DFT results

Si(OH)F-Si bond cleavage on model Si(100) (edge of a Si10 cage, H caps, etchant: F⁻, solvent: water), 3 further explicit waters, etchant at 1 mol/L, associative path; LC-ωPBE-D3(BJ)/SMD//B3LYP-D4 (remark: this method missed its lab check; in ωB97M-V/SMD it lies below a neighboring minimum, so is no barrier from that side); G(TS1) − G(separated reactants) for Si–F formation at 25 °C: 21.5 kJ mol⁻¹
reaction of SiH$_{3}$-F with aqueous H$_{3}$O⁺ that breaks the Si-F bond by acid hydrolysis, 3 further explicit waters, etchant at 1 mol/L, associative path; DLPNO-CCSD(T)/CBS//B3LYP-D4 plus ωB97M-V/SMD solvation (remark: this method missed its lab check; no saddle was found, so a constrained structure stands in for it; probably too high, as the hydronium must stay beside the bond); G(TS1) − G(separated reactants) for Si–O formation at 25 °C: 52.4 kJ mol⁻¹
aqueous-phase oxidation of the Ge-H bond in the Ge(GeH$_{3}$)F$_{2}$-H cluster model of Ge by the HO$_{2}$⁻ anion, 3 further explicit waters, etchant at 1 mol/L, multistep oxidation; PBE0-D3(BJ)/SMD//B3LYP-D4 (remark: this method missed its lab check; no saddle was found, so a constrained structure stands in for it); G(TS1) − G(separated reactants) for Ge–O formation at 25 °C: 21.7 kJ mol⁻¹
aqueous-phase Si–F bond breaking induced by the OH⁻ ion in Si(SiH$_{3}$)$_{3}$–F (model cluster for halogen-etched silicon), 3 further explicit waters, etchant at 1 mol/L, associative path; LC-ωPBE-D3(BJ)/SMD//B3LYP-D4 (remark: this method missed its lab check; in ωB97M-V/SMD it lies below a neighboring minimum, so is no barrier from that side); Gibbs energy of activation for TS1 measured from the separated reactants (Si-O formation and H transfer, 25 °C): 18.9 kJ mol⁻¹